DFT results

non-crystalline In–Ga–Zn oxide with [In]:[Ga]:[Zn] = 4:1:1, In atom (with a share of the trapped electrons; neighbours O at 2.02, 2.14 and 2.19 Å; nearest metal Ga at 2.77 Å; 2.6 Å from the defect) at interstitial H (charge -1; as a hydroxyl; nearest metals In at 2.6 Å, In at 2.6 Å, Zn at 2.7 Å, In at 2.8 Å and In at 2.8 Å) by DFT (r2SCAN) (remark: such values missed their lab check, which had only other elements; a learned potential made the glass; metals trap two of the electrons, and in HSE06 such forms are almost never as stable as charge +1) -> ¹¹⁵In NMR quadrupolar coupling parameter C_Q -364 MHz, quadrupolar asymmetry parameter ηQ 0.65
orthorhombic PdY (Cmcm), monocrystalline with (010) top facet, current flow along [100], zero surface specularity by r2SCAN + a Boltzmann size-effect model (remark: not checked against measurements; its bulk resistivity comes from a calculation that missed its lab check) -> 295 K resistivity of a square nanowire, 5 nm × 5 nm cross-section 29.2 micro-ohm cm, 295 K resistivity of a square nanowire, 10 nm × 10 nm cross-section 22.0 micro-ohm cm, 295 K resistivity of a square nanowire, 20 nm × 20 nm cross-section 18.5 micro-ohm cm
zinc-blende aluminium arsenide, Si replacing As, at the chemical-potential limit giving the lowest formation energy, Δμ(Si) = 0 eV, Δμ(As) = -1.25 eV (elemental references) by r2SCAN with HSE06 band edges (remark: not checked against measurements) -> defect formation energy at the valence band maximum (q = 0) 1.29 eV, defect formation energy at the valence band maximum (q = -1) 1.86 eV, defect formation energy with EF halfway between the VBM and CBM 0.82 eV
amorphous HfSiO4, reaction Hf-O + NH3 → Hf-NH2 + H-O of one molecule with one Hf-O bond, mean over 3 typical bonds by r2SCAN on r2SCAN+rVV10 geometries (remark: barely checked against measurements; a learned potential made the glass; probably about 0.2 eV too low, to judge by coupled cluster on molecules; the search is unsure in glasses with a metal; at some sites the attacked bond doesn't fully break) -> transition-state energy relative to the gas-phase molecule and pristine glass 1.66 eV
hexagonal Cu₅Ca (P6/mmm) by r2SCAN+SOC (remark: not checked against measurements) -> areal ballistic conductance for transport normal to the (0001) plane 0.924 ×10¹⁵ S/m², areal ballistic conductance for transport normal to the (101̄0) plane 0.640 ×10¹⁵ S/m², areal ballistic conductance for transport normal to the (112̄0) plane 0.660 ×10¹⁵ S/m², areal ballistic conductance for transport normal to the (101̄1) plane 0.866 ×10¹⁵ S/m², orientation-averaged ballistic conductance per unit area 0.773 ×10¹⁵ S/m²
isolated neutral As–Pd diatomic system, lowest-energy electronic solution found, head-on encounter, energy as ECM by scalar-relativistic MP2 (remark: not checked against measurements) -> r_min(E = 1000 eV) 0.633 Å, r_min(E = 3000 eV) 0.4577 Å
θ-CuAl₂(001) slab with one Mo atom substituted at the Cu site 3.5 Å below its Al-terminated surface by RPBE on rescaled rev-vdW-DF2 geometries (remark: the same calculation in rev-vdW-DF2 missed its lab check on pure metals) -> Mo_Cu defect formation energy with chemical potentials from solid Mo and solid Cu 1.25 eV
bare TiN(100), reaction Ru(EtCp)(dmpd) → Ru(dmpd)* + EtCp* (Ru(EtCp)(dmpd) = (2,4-dimethylpentadienyl)(ethylcyclopentadienyl)ruthenium), 1.16 nm² cell by RPBE//r2SCAN+rVV10 (remark: r2SCAN+rVV10 missed its lab check on barriers; a higher saddle may lie on the way; a lower path may exist; crowded by its periodic images; its electronic state is in doubt) -> barrier height measured from the adsorbed state 2.39 eV
Me-amd adsorbed on Ni(111), Me-amd: N,N'-dimethylacetamidinate by rev-vdW-DF2 -> nearest surface Ni distance from adsorbate N 1.91 Å, r_max(C–N), adsorbate-internal bonds 1.47 Å, adsorbate C–C bond length 1.50 Å
L10 IrTi, at the r2SCAN equilibrium geometry by DFT-PBEsol (remark: the lattice has imaginary phonons at 295 K in one or more functionals) -> vF (Fermi-surface average) 5.05 ×10⁵ m/s
a-SiO₂/ML-MoS₂, mean line of the regular S atoms inside the monolayer MoS2 in a stack by PBEsol ΔSCF on HSE06+D3(BJ) geometries (remark: one small model of the interface) -> core-level S 2p3/2 binding energy (from the valence band maximum of monolayer MoS2, calibrated to one measured line) 161.36 eV
tetragonal BePd₂ (I4/mmm), no grain boundaries, completely diffuse surface scattering, orientation average by r2SCAN+SOC + a Boltzmann size-effect model (remark: not checked against measurements; its bulk resistivity comes from a calculation that missed its lab check) -> 295 K resistivity of a square nanowire, 5 nm × 5 nm cross-section 21.5 micro-ohm cm, 295 K resistivity of a square nanowire, 10 nm × 10 nm cross-section 12.7 micro-ohm cm, 295 K resistivity of a square nanowire, 20 nm × 20 nm cross-section 8.15 micro-ohm cm, 295 K resistivity of a square nanowire, 50 nm × 50 nm cross-section 5.35 micro-ohm cm